Simulation summary

[PBEsol+DMFT] PbCoIrO6 in P312, No. 149: maximum long-time d-shell magnetic moment in the paramagnetic phase = 0.070 μ_B, instantaneous d-shell moment (maximum over sites) = 1.221 μ_B, mass enhancement m*/m = 1.033
[HSE06] GaAlSSe2 in P1, No. 1: E − E(Pmm2 ordering) = 0.829 meV per atom
[LDA] SnGeO4 in Cmmm, -2.4% biaxial strain in the (100) plane: calculated Eg^dir = 1.358 eV
[r²SCAN] MgAuPd2 in P42/mmc, No. 131, at the lattice parameters of Pd2AuTl: average DOS within approximately ±0.4 eV of the Fermi level = 0.295 states/eV per atom